Computed values

Compound, Space group, Functional, Result
HfCuSiAs, P4/nmm, PBEsol + SOC, Drude plasma energy 3.4 eV; ⟨v_F²⟩^(1/2) 0.64 ×10⁶ m/s; Allen–Dynes logarithmically averaged phonon energy 22 meV; Allen–Dynes root-mean-square phonon frequency ω_2 28 meV; λ⟨ω²⟩ 140 meV²; energy below which phonons contribute 50% of the EPC constant λ 26 meV
ZrAuGa, P-6m2, PBEsol + SOC, plasma frequency along the a axis 2.6 eV; plasma frequency ω_p along c 2.2 eV